## zircon (ZrSiO₄), Zr monovacancy (V_{Zr}), N↑ − N↓ equivalent to 1 μB at q = -3 and 0 μB at q = -4
r²SCAN results
remark: one charge is never the lowest (negative U); this method missed its lab check
(-3/-4) level relative to the valence band maximum: 1.19 eV
(-3/-4) level's depth below the conduction band minimum: 4.05 eV

## bare (1̄11) surface of monoclinic HfO₂, surface O atom (bonded to 2 Hf, and to W of the adsorbate; 0.2 Å above the adsorbate-free surface's top heavy atom) beside the adsorbed product of the step WF6 → WF5* + F*, at a coverage of 0.76/nm²
HSE06 ΔSCF on r²SCAN+rVV10 geometries results
remark: its lab check passed, but had no case like this; the product may have lower forms
O 1s core-level binding energy (CLBE, from the surface's pre-adsorption vacuum level, aligned to one measured peak): 536.38 eV
O 1s core-level shift with respect to the substrate line: 0.90 eV

## Sc(CH3C(O)CHC(CH2)O)(acac) adsorbed on Sc/Si-terminated ScSi(010) (axes c < a < b), acac: acetylacetonate
rev-vdW-DF2 results
remark: this method missed its lab check
ΔE_form (ref. Sc(s), CH₄(g), H₂O(g), H₂(g)): 1.62 eV

## an O vacancy with added 2 H near the interface of amorphous HfO2 on amorphous InGa3Zn2O8, 1.4 Å into the amorphous InGa3Zn2O8 from interface 1
r²SCAN results
remark: one site in one model; includes a wider rearrangement of the stack; a lower structure may be missing; the passivant doesn't stay bonded at the defect; not checked against measurements
binding energy (positive if bound) relative to 2 separate atoms of interstitial H 4.9 Å into the amorphous InGa₃Zn₂O₈, Fermi level at the VBM of amorphous InGa₃Zn₂O₈: -0.49 eV
energy gained by binding 2 separate interstitial H atoms from 4.9 Å into a-InGa₃Zn₂O₈ (positive if bound), E_F at the middle of the a-InGa₃Zn₂O₈ band gap: -0.49 eV
binding energy of 2 H atoms relative to separate interstitials 4.9 Å into amorphous InGa₃Zn₂O₈ (positive if bound), Fermi level at the amorphous InGa₃Zn₂O₈ conduction-band edge: -0.49 eV

## Nb (Im3̄m), diffusion of the Mg_{Nb}-V_{Nb} complex, path: the lowest for long-range travel
PBEsol results
remark: this method makes the host too soft in shear; a rival form or path lies close; this method missed its lab check
strain derivative of the migration barrier for biaxial strain in the (110) plane (tensile positive), minimum over orientations: -77 meV/%
rate of change of the diffusion barrier with equibiaxial tensile strain in the (110) plane, highest value over orientations: 56 meV/%
lower limit over orientations of the slope of hopping barrier versus tensile strain, uniaxial loading along [100]: -12 meV/%
largest (most positive) strain coefficient of the migration energy among orientations, under uniaxial tension along [100]: 7 meV/%

## bare β-Ga2O3(010), C atom (bonded to 3 H and N; one of 2 alike) of intact adsorbed SiMe3(NMe2), coverage 0.73 per nm²
PBEsol ΔSCF on r²SCAN+rVV10 geometries results
remark: not checked against measurements; the surface is metastable, as it has a lower form
C 1s core-level shift relative to C bonded to 3 H and one N in gas-phase SiMe3(NMe2): 0.39 eV

## a-InGaO (In:Ga = 1:5), O atom (bonded to 3 Ga; 3.36 Å from the defect) at an O vacancy (charge 0; the missing O was bonded to 3 Ga; nearest metals Ga at 1.5 Å, Ga at 1.6 Å, Ga at 2.3 Å, In at 3.5 Å and Ga at 3.7 Å)
r²SCAN results
remark: not checked against measurements; a learned potential made the glass; with the core hole its sign may differ
ΔE_B(O 1s, initial state) with respect to the pristine-film O average: 0.94 eV
defect-induced initial-state shift in the O 1s binding energy of the same atom: 0.00 eV

## gaseous PH2, name: phosphorus dihydride
binary-encounter-Bethe (BEB) theory on Hartree-Fock orbitals with an ωB97M-V threshold results
remark: this method missed its lab check
peak value of the total electron ionisation cross-section Q_ion: 4.66 Å²

## RuSi (Pm-3m), Sc on Si's site, rich limits set by the pure elements or spontaneous vacancies, ignoring other compounds
RPBE on r²SCAN geometries results
remark: not checked against measurements
Sc impurity formation energy in the Ru-rich limit, referenced to bulk Sc: -1.21 eV
Sc impurity formation energy in the Si-rich limit, referenced to bulk Sc: -0.74 eV

## OSG (SiCOH) with one methyl group per Si atom (modeled as Si₂₂C₂₂O₃₃H₆₆), reaction Si-O + H2S → Si-SH + H-O of one molecule with one Si-O bond, representative scissile bond of 1.61 Å, attacked Si center bearing 3 O and 1 C, departing O 2-fold coordinated by Si with a bond angle of 149°
r²SCAN on r²SCAN+rVV10 geometries results
remark: not checked against measurements; the glass is a bond-switching model
energy of the molecular precursor state relative to the gas-phase molecule plus the empty glass: -0.17 eV

## Ga(C₂H₅)₃ + CF₃ → Ga(CH₃CH)(C₂H₅)₂ + CHF₃ (abstraction, gas phase)
ωB97X-D3(BJ) results
activation entropy at 298 K and 1 bar relative to the separated reactants on the doublet surface: -149.2 J/(mol K)
ZPVE term in the enthalpy barrier for the doublet channel with respect to infinitely separated reactants: -11.3 kJ mol⁻¹

## the reaction SiH2I2* → SiHI2* + H* on Si-terminated tetragonal MoSi2(112) precovered with 9.7 CO per nm², 1.24 nm² cell
optB88-vdW//rev-vdW-DF2 results
remark: the same calculation in rev-vdW-DF2 missed its lab check on clean surfaces' barriers; the surface itself rearranges; the layer rearranges into a lower form than its reference; an adsorbed state may be short-lived; the layer has a lower arrangement that the search missed; counts from the reactant's rearranged layer; the top may be too high, as its layer is in a higher form than the reactant's; may include a further rebuilding of the surface
transition-state energy relative to the adsorbed reactant: 3.83 eV

## amorphous InGaZnO_x (In/Ga/Zn molar ratio 1/1/2), O atom (neighbours Zn at 1.88 Å (which has 3 O), Zn at 1.93 Å (5 O), Zn at 1.94 Å (4 O); 3.32 Å from the defect) at an O vacancy (charge 0; the missing O was bonded to 2 In and 2 Zn; nearest metals Zn at 1.7 Å, In at 2.0 Å, In at 2.1 Å, Zn at 2.4 Å and In at 3.2 Å), broadening width 1 eV, energies corrected to reproduce the experimental peak in ZnO
r²SCAN with half a core hole results
remark: not checked against measurements; a learned potential made the glass
O K-edge absorption cross section at the 1st of 3 peaks: 0.96 Mb
maximum cross-section σ_max of O K-edge absorption peak 2 of 3: 0.93 Mb
O K-edge XAS peak height (absolute cross section, 3rd of 3 peaks): 0.66 Mb

## YAG (Y₃Al₅O₁₂), Bi atom occupying an Y lattice site (Bi_{Y})
r²SCAN with HSE06 band edges results
zero-phonon transition energy for electron capture by the q = +1 defect: 4.66 eV
lattice reorganization energy λ (e⁻ capture, initial q = +1): 0.83 eV
average phonon energy ⟨ħω⟩ for electron trapping at a defect of charge +1: 75 meV
lower bound on the Huang–Rhys factor S for electron capture in charge state +1: 11.1
configuration-coordinate crossing-point barrier for electron capture by the +1 charge state: 4.38 eV
luminescence band width at room temperature for capture of an electron by the defect with charge +1: 0.62 eV

## reaction Ni(iPr-amd)2* → Ni(CH₃CH(CH₂)NC(CH₃)NCH(CH₃)CH₃)(iPr-amd)* + H* on Al/Ni-terminated NiAl(110) precovered with 1.8 CH₃CH(CH₂)CH₃ per nm², 1.64 nm² cell, iPr-amd: N,N'-diisopropylacetamidinate
optB88-vdW//rev-vdW-DF2 results
remark: the same calculation in rev-vdW-DF2 missed its lab check on clean surfaces' barriers; any barrier to entering the layer is left out
transition-state energy referenced to the vapor-phase reactant: -1.12 eV

## HfZrO4 (Pc), Al on Hf's site next to Ti on Hf's site, polar orthorhombic phase, Hf and Zr in alternate (001) planes, charge 0, spin 1/2, about C1 symmetry, nucleus: Zr with 7 O at 2.01 to 2.28 Å, 2.25 Å from the atom with the most spin
HSE06 results
remark: a lower, rearranged state exists; the isotropic part is numerically unsure by about 3 MHz; the isotropic part lacks core polarization
a_iso(⁹¹Zr): 6.01 MHz